Simulation summary

DFT-r2SCAN gives Y₂Ni₄CuGa₃ (P-4m2) a resistivity times mean free path along worst axis of 23.9 ×10⁻¹⁶ Ω m².

r2SCAN+U gives MnSnO₄ (I-4m2) a reflectance (450 nm) of 21 %, a reflectance (550 nm) of 15 %, a reflectance (633 nm) of 21 % and a reflectance (650 nm) of 25 %.

r2SCAN+rVV10 gives Y₄NiTe₂Se (P2/m) (remark: metallic, and in good metals electrons carry most of the heat) a bulk over shear modulus of 1.84, a longitudinal sound speed of 4.40 km/s, a transverse sound speed of 2.47 km/s, a mean sound speed of 2.75 km/s, a Debye temperature of 276 K and a minimum lattice thermal conductivity of 0.59 W/(m K).

DFT-r2SCAN predicts that Mg4Au5Sn (P4/mmm) has an interband ε2 (0.5 eV) of 101, an interband ε2 (0.75 eV) of 81, an interband ε2 (1 eV) of 54, an interband ε2 (1.25 eV) of 50, an interband ε2 (1.5 eV) of 41 and an interband ε2 (2 eV) of 16.

DFT-r2SCAN predicts that Rb₃CrH₆ (Fm-3m) has a nearest neighbours (Cr–H) of 1.74 Å and a nearest neighbours (Rb–H) of 2.67 Å.

r2SCAN+rVV10 predicts that Sn3GeTe4 (R3m) has a mean Bader charge (Sn) of 0.68 e, a mean Bader charge (Ge) of 0.41 e and a mean Bader charge (Te) of -0.61 e.

DFT-r2SCAN gives Rb3TlF6 (I4/mmm) a formation energy of -2.55 eV/atom.

r2SCAN+rVV10 gives Rb₂CeYS₄ (P2/m) an energy above hull of 7 meV/atom, a cohesive energy of 4.98 eV/atom and a density of 3.87 g/cm³.

r2SCAN+rVV10 predicts that CuAsTe₃ (Cmc2₁) has a formation energy of 0.02 eV/atom.

DFT-r2SCAN gives GeO₂ (germania) (Ama2) a field gradient Vzz (Ge) of 1.00 ×10²¹ V/m², a field gradient's asymmetry (Ge) of 0.28, a quadrupole coupling size (Ge) of 4.74 MHz and a highest NQR line (Ge) of 0.786 MHz.

DFT-r2SCAN predicts that ordered TiSb₀.₅P₀.₅ (P6₃/mmc) (remark: metallic, and in good metals electrons carry most of the heat) has an electronic thermal conductivity by Wiedemann Franz at 300 K of 23 W/(m K), a bulk over shear modulus of 1.58, a longitudinal sound speed of 6.25 km/s, a transverse sound speed of 3.66 km/s, a mean sound speed of 4.06 km/s, a Debye temperature of 461 K and a minimum lattice thermal conductivity of 1.1 W/(m K).

DFT-HSE06 gives KTlNiCl₆ (P-31c) a computed band gap of 3.53 eV.

r2SCAN + spin-orbit coupling predicts that K3InO3 (P-1) has a valence spin splitting of 0.00 meV, a valence spin splitting coefficient α of 0.00 eV Å, a conduction spin splitting of 0.00 meV and a conduction spin splitting coefficient α of 0.00 eV Å.

DFT-r2SCAN gives ordered Mg₇Hf₀.₅Zr₀.₅ (Pm) a mean Bader charge (Mg) of 0.57 e, a mean Bader charge (Hf) of -4.85 e and a mean Bader charge (Zr) of -2.16 e.

DFT-r2SCAN predicts that Heusler Pd₂MnSb has a reflectance (450 nm) of 45 %, a reflectance (550 nm) of 48 %, a reflectance (633 nm) of 44 % and a reflectance (650 nm) of 45 %.

DFT-r2SCAN gives TlGd(CO₃)₂ (C2/c) a mean Bader charge (Tl) of 0.85 e, a mean Bader charge (Gd) of 2.30 e, a mean Bader charge (C) of 2.36 e and a mean Bader charge (O) of -1.31 e.

DFT-r2SCAN predicts that Sc6Mg2Co (Amm2) has a magnetisation of 0.091 T and a spin polarisation at Fermi level of -7 %.

r2SCAN+rVV10 predicts that Rb₃CeAc₂S₆ (C2/m) has a site moments (Ce) of 1.00 μB.

DFT-r2SCAN predicts that YMg₂Au₃ (P-3m1) has a nearest neighbours (Mg–Au) of 2.74 Å and a nearest neighbours (Y–Au) of 2.96 Å.

DFT-r2SCAN gives La₂IrZnIn (P2₁/m) a states at the Fermi level of 0.56 per eV per atom.

DFT-r2SCAN gives CaLaNiIr (Amm2) a states at Fermi level with spin-orbit coupling of 0.43 per eV per atom and a cohesive energy with spin-orbit coupling of 4.64 eV/atom.

DFT-r2SCAN predicts that VCrP2 (P-3m1) has a mean spins with what they induce (V) of 1.16 μB and a mean spins with what they induce (Cr) of 2.46 μB.

DFT-r2SCAN predicts that Sr₂Au₂Sn₃ (Cmcm) has a reflectance (450 nm) of 53 %, a reflectance (550 nm) of 54 %, a reflectance (633 nm) of 50 % and a reflectance (650 nm) of 49 %.

r2SCAN+rVV10 predicts that K₂AgI₃ (Pnma) has a mean Bader basin volume (K) of 22.6 Å³, a mean Bader basin volume (Ag) of 24.6 Å³ and a mean Bader basin volume (I) of 51.4 Å³.